PET-OMAD-S (machine-learned potential) gives silver at the iridium position (site 2 of 3) in orthorhombic Ir5 V3 (space group Amm2, orthorhombic) (1 in 20) a substitution energy E$_{sub}$ of 1.84 eV. BEEF-vdW predicts that platinum at the germanium position in orthorhombic Cu$_2$GeSe$_3$ (1 in 5) (remark: doubtful: it includes the strain energy of another functional's geometry) has a substitution energy E$_{sub}$ of 0.79 eV.